First-principles data

HSE06 hybrid DFT predicts that the point defect N(O) in corundum-type gallium oxide (charge state +5, N relaxed off-center, resembling an interstitial–vacancy pair) (remark: its small supercell probably lowers the symmetry) has a N self-force constant along the softest principal axis of 5.7 eV/Å², a middle eigenvalue of the on-site force-constant matrix of N of 56.3 eV/Å² and an on-site IFC of N (stiffest axis) of 61.4 eV/Å².